DFT-PBEsol predicts that Ba2ScNbO6 (P4/mmm) has a volume per atom of 13.8 Å³ per atom.